Q: What does DFT (r2SCAN) give for a neutral O vacancy in Na9Li3BiNb3O16 in R3m, No. 160?
A: The change in total cell magnetization due to one vacancy is 0.00 μ_B.

Q: What does hybrid DFT (HSE06) give for NaSr2SbTe in P4/nmm, No. 129?
A: The calculated min. direct gap is 1.29 eV and the calculated band gap with SOC is 1.07 eV.

Q: What does hybrid DFT (HSE06) give for Ge2Si13 in P21/m, No. 11?
A: The net magnetization is 0.00 μB per atom.

Q: What does hybrid DFT (HSE06) give for Li2NdAgOTeS in Pmmn, No. 59 (remark: 4f levels left out)?
A: The calculated min. direct gap is 2.61 eV.

Q: What does r²SCAN+rVV10 give for CsTa3O6 in R-3, No. 148?
A: The bulk modulus is 88 GPa.

Task: estimate the r²SCAN+rVV10 result for BiZr4Te3 in Pmmn.
Answer: bulk modulus 50 GPa

Q: What does r²SCAN+rVV10 give for the (110) surface of CuZn2AlSe4 in I-42m?
A: The surface energy γ is 0.60 J/m2.

Q: What does DFT-PBEsol give for β-Mn-type Mo3Al2C?
A: The modulus of rigidity (G) is 92 GPa and the Young modulus is 244 GPa.

Task: estimate the DFT (r2SCAN) result for Y8AlSi2O16(AsO4) in P1.
Answer: modulus of rigidity (G) 56 GPa and Young modulus 149 GPa

Q: What does DFT (r2SCAN) give for Ni5Fe4S4 in I4/m?
A: The ρ is 6.17 g/cm^3, the signed distance to the hull of all other phases (positive above) is 127 meV atom⁻¹, the cohesive energy E_c is 4.39 eV atom⁻¹ and the density of states at the Fermi level is 0.44 per eV per atom.

Task: estimate the DFT (r2SCAN) result for Be13C5N2 in I-4m2.
Answer: ρ 2.52 g/cm^3, signed distance to the hull of all other phases (positive above) 52 meV atom⁻¹ and cohesive energy E_c 5.32 eV atom⁻¹

Q: What does DFT (r2SCAN) give for ordered Hg0.25Cd0.75In2Se4 in P-4, No. 81?
A: The electronic contribution to the dielectric constant from r2SCAN is 6.95.